Task: estimate the LAK on r2SCAN geometries result for Zn2SnO4 (P4122) with Ce at 3.12% of the Zn positions and a dopant density of 7.7×10^20 cm^-3 (periodically repeated neutral dopants, site with 4 O neighbors, r2SCAN lattice constants of the pristine host, no SOC) (remark: not checked against measurements; the relaxation didn't fully converge).
Answer: mean energy of the fourth-lowest majority-spin Ce f level in the conduction band (above the valence band edge) 5.31 eV, bottom of the fourth-lowest majority-spin Ce f level in the conduction band (above the valence band edge) 5.25 eV, top of the fourth-lowest majority-spin Ce f level in the conduction band (above the valence band edge) 5.39 eV, filling of the fourth-lowest majority-spin Ce f level in the conduction band 0.0 % and share on Ce of the fourth-lowest majority-spin Ce f level in the conduction band 90 %